DFT results

compound  space group  system  theory  remark  result
(001)-oriented monoclinic HfO2 after surface hydroxylation (7.6 × 10¹⁴ OH/cm² in bridging sites)  -  O atom (bonded to H and O; accepting an H bond from O, donating an H bond to O) of intact adsorbed H2O2, coverage 0.95 per nm²  r²SCAN on r²SCAN+rVV10 geometries  -  atoms-in-molecules (AIM) charge on O in the ground state -0.62 e
zinc blende GaAs  -  beryllium atom occupying a gallium lattice site paired with an arsenic vacancy, charge +1, spin 1/2, about Cs symmetry, nucleus: Ga with 3 As at 2.45 to 2.46 Å, with the most spin  PBEsol on HSE06 geometries  this charge is never the stable one  net spin within the atom's Voronoi cell 0.337 electrons
c-Si  -  aluminum at a substitutional site paired with aluminum at a substitutional site, net spin 1 μB at charge -1 and 0 μB at charge -2  DD-r²SCAN + one-dimensional multiphonon theory with HSE06 coupling  the pair isn't bound at some charges; from an extrapolated curve; other routes probably dominate; such values missed their lab check badly, and real capture can be far faster  hole capture cross section by direct multiphonon emission at room temperature for the defect in charge state -2 1.2e-24 cm²
4H-SiC  P63mc  interstitial Ag, 4H polytype, charge 0, spin 1/2, about Cs symmetry, nucleus: Si with 4 C at 1.85 to 1.91 Å and 1 Si at 2.44 Å, 2.44 Å from the atom with the most spin  HSE06  this charge is never the stable one; the isotropic part lacks core polarization  weakest principal silicon-29 hyperfine coupling -23.7 MHz; ²⁹Si principal hyperfine coupling constant (intermediate in magnitude) -23.8 MHz; ²⁹Si principal hyperfine coupling constant of largest magnitude -25.7 MHz